Simulation summary

Compound & Symmetry & System & Theory & Energy relative to the unstrained cell [meV/atom] & Mean in-plane stress, positive in tension [GPa] \\
\hline
sodium yttrium ruthenium hydride (NaYRuH₆) & F-43m & -0.8% biaxial strain in the (111) plane & PET-OMAD-S (machine-learned potential) & 0.504 & -1.111 \\